Computed values

Task: estimate the SevenNet-l3i5 (machine-learned potential) result for Bi2RuAlO6 [P4/mmm].
Answer: formation enthalpy -1.3 eV per atom

Task: estimate the vdW-DF-cx result for TaGeSi [No. 107] (remark: doubtful: it includes the strain energy of another functional's geometry).
Answer: formation enthalpy -0.3 eV per atom

Task: estimate the WC result for NbMoAl10 [No. 148] (remark: doubtful: it includes the strain energy of another functional's geometry).
Answer: formation enthalpy -0.2 eV per atom

Task: estimate the optB88-vdW result for manganese monosilicide (MnSi) [No. 216] (remark: doubtful: it includes the strain energy of another functional's geometry).
Answer: formation enthalpy 0.7 eV per atom
As measured, MnSi (P213) has a formation enthalpy of -60 kJ/mol.

Task: estimate the DFT (PBEsol) result for Bi2Ga2Al2S9 [Pbam].
Answer: formation enthalpy -0.6 eV per atom

Q: What does PBE+D3(BJ) give for VSnSe4 [P-3m1]?
A: The formation enthalpy is -0.4 eV per atom.

Task: estimate the MACE-MPA-0 (machine-learned potential) result for A15 Zr3Sn.
Answer: formation enthalpy -0.4 eV per atom

Task: estimate the rev-vdW-DF2 result for W4PCl [No. 99].
Answer: formation enthalpy 0.0 eV per atom

Task: estimate the DFT-LDA result for ScGe2GaTe5 [No. 156] (remark: doubtful: it includes the strain energy of another functional's geometry).
Answer: formation enthalpy -0.4 eV per atom

Q: What does PBE+U give for MgCu2CrF7 [No. 74]?
A: The formation enthalpy is -2.6 eV per atom.

Task: estimate the DFT (PBEsol) result for RuFeS4 [No. 10].
Answer: formation enthalpy -0.7 eV per atom

Q: What does PET-OMat-S (machine-learned potential) give for Li4AuInPb2 [No. 166]?
A: The formation enthalpy is -0.3 eV per atom.

Q: What does PBEsol+D3(BJ)-ATM give for zirconium germanate (ZrGeO4) [No. 119]?
A: The formation enthalpy is -2.5 eV per atom.

Q: What does MACE-MPA-0 (machine-learned potential) give for CuZn2O3 [P3m1]?
A: The formation enthalpy is -1.2 eV per atom.

Q: What does DFT (PBE) give for NiMn2SnO6 [No. 146] (remark: not the ground state)?
A: The formation enthalpy is -1.3 eV per atom.

Q: What does r2SCAN meta-GGA give for LaTiSbO6 [No. 149] (remark: doubtful: it includes the strain energy of another functional's geometry)?
A: The formation enthalpy is -2.9 eV per atom.

Q: What does r2SCAN meta-GGA give for Pb2RuO4 [No. 139] (remark: doubtful: it includes the strain energy of another functional's geometry)?
A: The formation enthalpy is -1.1 eV per atom.

Q: What does revPBE give for PtIrGeSi [No. 31] (remark: doubtful: it includes the strain energy of another functional's geometry)?
A: The formation enthalpy is -0.5 eV per atom.

Task: estimate the MACE-MPA-0+D3(BJ) (machine-learned potential) result for InAlBi2 [No. 216].
Answer: formation enthalpy 0.1 eV per atom

Q: What does TPSS give for In4Al4As3Sb5 [No. 25] (remark: doubtful: it includes the strain energy of another functional's geometry)?
A: The formation enthalpy is -0.2 eV per atom.

Q: What does PET-OMAD-S (machine-learned potential) give for PbZn2PSb [P4mm]?
A: The formation enthalpy is 0.1 eV per atom.

Task: estimate the PET-OMat-S (machine-learned potential) result for V2Al [No. 136].
Answer: formation enthalpy -0.2 eV per atom

Q: What does r2SCAN+rVV10 give for In3GaN3Sb [No. 6] (remark: doubtful: it includes the strain energy of another functional's geometry)?
A: The formation enthalpy is 0.1 eV per atom.

Task: estimate the DFT (PBE) result for NaLiC2 [No. 44].
Answer: formation enthalpy 0.1 eV per atom

Q: What does r2SCAN meta-GGA give for CsKAgAuCl6 [No. 216]?
A: The formation enthalpy is -1.2 eV per atom.

Q: What does DFT (PBE) give for normal spinel Zn2SnO4 [Fd-3m]?
A: The formation enthalpy is -1.4 eV per atom.

Q: What does DFT (PBEsol) give for Al2B2N3Sb [No. 8]?
A: The formation enthalpy is -0.5 eV per atom.

Task: estimate the DFT (PBE) result for In6CS [No. 187].
Answer: formation enthalpy 0.4 eV per atom

Task: estimate the DFT-LDA result for Sr2ZrPbO6 [P4mm] (remark: doubtful: it includes the strain energy of another functional's geometry).
Answer: formation enthalpy -2.8 eV per atom

Task: estimate the DFT (PBE) result for BaPbO2 [No. 123].
Answer: formation enthalpy -1.7 eV per atom

Q: What does AM05 give for Al3AsSb2 [I-4m2]?
A: The formation enthalpy is -0.2 eV per atom.

Task: estimate the MACE-MPA-0 (machine-learned potential) result for α-tin monoxide (initial structure: Cmce, variant 2) (remark: doubtful: it includes the strain energy of another functional's geometry).
Answer: formation enthalpy -1.4 eV per atom
As measured, it has a formation enthalpy of -286 kJ/mol (tetragonal).